First-principles data

SevenNet-0 (machine-learned potential) run on Ag2Sr2SeTeF2 (Cm) finished: formation energy = -1.98 eV per atom
rigid-ion Morse (force field) run on Sc4Sr3O9 (R3) (remark: doubtful) finished: elastic constant C44 = 48.37 GPa, Poisson's ratio (Hill average) = 0.297, longitudinal speed of sound in a polycrystal = 7.002 km/s, transverse speed of sound in a polycrystal = 3.761 km/s, elastic Debye temperature = 519.3 K
r²SCAN run on Hf3Si5Ge (C2) finished: density of states within about 0.2 eV of the Fermi level = 0.331 states/eV per atom, shear modulus (Hill average) = 111.9 GPa, Young's modulus (Hill average) = 265.6 GPa, Poisson's ratio (Hill average) = 0.186, longitudinal speed of sound in a polycrystal = 5.849 km/s, transverse speed of sound in a polycrystal = 3.631 km/s
r2SCAN+D3(BJ) run on Sn2PSe2 (R-3m) finished: density of states within about 0.2 eV of the Fermi level = 0.220 states/eV per atom
HSE06 run on CaGe2P2 (R-3m) finished: calculated band gap = 0.00 eV
HSE12 run on 1T-hafnium disulfide (P-3m1), +2% uniaxial deformation along [0001], cell otherwise fixed finished: mean electron effective mass = 0.58 electron masses
HLE17 run on In3Y4BN8 (P3m1), at 2.5 GPa finished: mean electron effective mass = 0.12 electron masses
AM05 run on monoclinic aluminum niobate (remark: doubtful) finished: mean electron effective mass = 1.26 electron masses
HSE06 run on Ag2Nb (Immm), lattice fixed to that of NbPt2 finished: density of states within about 0.2 eV of the Fermi level = 0.430 states/eV per atom, mean Fermi velocity = 4.845 10⁵ m/s, shear modulus (Hill average) = 63.11 GPa, Young's modulus (Hill average) = 173.0 GPa, Poisson's ratio (Hill average) = 0.371, longitudinal speed of sound in a polycrystal = 5.301 km/s
r²SCAN run on Al3NiRhPt (I4/mmm) finished: density of states within about 0.4 eV of the Fermi level = 0.365 states/eV per atom
r2SCAN+D3(BJ) run on C2I4O2Pt2 (C2/c) (remark: doubtful) finished: mean electron effective mass = 1.96 electron masses
HSE06 run on Co4EuP3 (P4/mmm), under biaxial strain of +2% in the (001) plane finished: net magnetic moment = 0.85 μB per atom
PBEsol+SOC run on MgMnSe2 (P-4m2), +2% biaxial strain in the (001) plane, other dimensions held finished: net magnetic moment = 1.25 μB per atom
LDA run on PdMnP (Pmmn), ↑↓↑↓ spin order (remark: doubtful: it includes the strain energy of another functional's geometry) finished: energy relative to the parallel start = 152.9 meV per Mn atom
LDA run on Mg4CsSbAs2 (P4/mmm) finished: hole mass (harmonic mean over directions) = 0.456 m_e
SOGGA run on Ni5CuSb2 (R-3m) (remark: doubtful: it includes the strain energy of another functional's geometry) finished: formation energy = -0.18 eV per atom
r²SCAN run on Au3BiTe4 (C2/m) finished: mean distance from the Au site to its first shell of neighbours = 2.855 Å
optB88-vdW run on C16H10ZnN4O2 (P-1) finished: calculated band gap = 2.43 eV
GFN1-xTB (tight binding) run on Ag15Pt (P-6m2) finished: elastic constant C44 = 22.60 GPa, Poisson's ratio (Hill average) = 0.402, longitudinal speed of sound in a polycrystal = 3.894 km/s, transverse speed of sound in a polycrystal = 1.577 km/s, elastic Debye temperature = 199.9 K
r²SCAN run on D019 SnTi3, under biaxial strain of -1% in the (0001) plane (remark: doubtful: the average over energy may be far from the value at the Fermi level itself, and can even change the other way) finished: density of states within about 0.2 eV of the Fermi level = 1.022 states/eV per atom
LDA run on ordered InTe0.5S0.5 (Ima2) (remark: doubtful: it includes the strain energy of another functional's geometry) finished: formation energy = -0.31 eV per atom
r²SCAN run on In3PAsSb (Pm), under biaxial strain of -1% in the (001) plane finished: energy relative to the unstrained cell = 2.209 meV/atom, mean in-plane stress, positive in tension = -1.190 GPa
r²SCAN run on InAlN2 (Pca21) (remark: doubtful) finished: hole mass (harmonic mean over directions) = 0.693 m_e
MS1 run on Mo3Cr2C2N3 (I4mm) (remark: doubtful) finished: calculated band gap = 0.00 eV